At the r2SCAN level, the (10-12) beta-tungsten disilicide surface shows a surface energy of 2.01 J m-2.
At the r2SCAN level, ZnSnO2F2 in Pmmm shows a density of 5.90 g/cc, an energy relative to competing phases of 60 meV per atom and an E_coh per atom of 4.20 eV/atom.